{"formula": "β-Ga2O3 (C2/m) with Te on 4.17% of the Ga sites (1.6×10²¹ cm⁻³)", "case": "periodic array of neutral dopants, site beside 6 O, at the undoped r2SCAN lattice, site symmetry m, no spin-orbit coupling", "xc": "TASK on r2SCAN geometries", "remark": "not checked against measurements; another form is close in energy, and other methods may prefer it", "magnetic moment per dopant [μB]": 1, "magnetic moment on Te [μB]": 0.55, "magnetic moment on Te's neighbors [μB]": 0.25}
{"formula": "Zn2SnO4 (P4122) with W on 12.5% of the Zn sites (3.1×10²¹ cm⁻³)", "case": "periodic array of neutral dopants, site beside 6 O, at the undoped r2SCAN lattice, site symmetry 2, no spin-orbit coupling", "xc": "DFT (r2SCAN)", "remark": "not checked against measurements", "magnetic moment per dopant [μB]": 3, "magnetic moment on W [μB]": 2.28, "magnetic moment on W's neighbors [μB]": 0.16}
{"formula": "Ta-doped β-Ga2O3 (C2/m, 4.17% of Ga sites substituted, 1.6×10²¹ cm⁻³)", "case": "r2SCAN cell dimensions of the dopant-free crystal, periodic neutral dopants on 6-coordinate sites with O ligands, local point group m, spin-orbit effects excluded", "xc": "DFT (r2SCAN)", "remark": "not checked against measurements", "magnetic moment per dopant [μB]": 1.02, "magnetic moment on Ta [μB]": 0.72, "magnetic moment on Ta's neighbors [μB]": 0.00}
{"formula": "GaAlAs2:C (P-4m2, [C] = 6.8×10²⁰ cm⁻³, 6.25% of Al sites)", "case": "long-range-ordered alloy, regularly spaced neutral dopants, constrained to the pristine r2SCAN cell, no SO coupling", "xc": "DFT (r2SCAN)", "remark": "not checked against measurements", "magnetic moment per dopant [μB]": 0.79, "magnetic moment on C [μB]": 0.12, "magnetic moment on C's neighbors [μB]": 0.16}
{"formula": "InSb:C (F-43m, N_C = 9.0×10²⁰ cm⁻³, 6.25% of In sites)", "case": "neutral dopants in a periodic supercell, lattice constants fixed at the undoped r2SCAN+rVV10 values, without SOC", "xc": "LAK on r2SCAN geometries", "remark": "not checked against measurements; its carriers are neither clearly free nor bound", "magnetic moment per dopant [μB]": 0.33, "magnetic moment on C [μB]": 0.03, "magnetic moment on C's neighbors [μB]": 0.11}
{"formula": "ZnTe:Cu (F-43m, N_Cu = 5.6×10²⁰ cm⁻³, 3.12% of Zn sites)", "case": "neutral dopants in a periodic supercell, lattice constants fixed at the undoped r2SCAN+rVV10 values, without SOC", "xc": "TASK on r2SCAN geometries", "remark": "not checked against measurements", "magnetic moment per dopant [μB]": 0.40, "magnetic moment on Cu [μB]": 0.09, "magnetic moment on Cu's neighbors [μB]": 0.11}
{"formula": "hexagonal ZnO (P63mc) with Mo substituting for 6.25% of the Zn atoms (2.6×10²¹ cm⁻³)", "case": "neutral dopants repeated periodically, r2SCAN lattice constants of the undoped host, site symmetry m (C_s), SOC neglected", "xc": "HSE06 on r2SCAN geometries", "remark": "not checked against measurements; another form is close in energy, and other methods may prefer it; unreliable, as the coarse k-mesh may polarize the carriers falsely", "magnetic moment per dopant [μB]": 3.13, "magnetic moment on Mo [μB]": 2.39, "magnetic moment on Mo's neighbors [μB]": 0.18}